r2SCAN with HSE06 band edges run on 4H-carborundum (space group #186), substitutional Ir on the Si site, Wyckoff site 2b, coordination number 4 with C ligands, mean distance 1.89 Å, optimal growth conditions for this dopant, elemental-referenced chemical potentials -0.87 eV (Ir) and -0.59 eV (Si) (remark: the defect may not keep this charge in a larger cell; not checked against measurements) finished: defect formation energy ΔH_D,q (q = +2, E_F = E_V) = 3.73 eV
HSE run on t-zirconium oxide, substitutional Ag on the Zr site, using elemental reference phases for the atomic chemical potentials (remark: a hybrid suits this metal reservoir poorly; not checked against measurements) finished: defect formation energy ΔH_D,q (q = -3, E_F = E_V) = 19.48 eV
r2SCAN with HSE06 band edges run on ferroelectric orthorhombic hafnium dioxide, interstitial Au, under the most favourable growth conditions for the dopant, Δμ_Au = 0 eV relative to the elemental phase (remark: a lower state may be missing; an unsure finite-size correction; not checked against measurements) finished: defect formation energy ΔH_D,q (q = +4, E_F = E_V) = 0.79 eV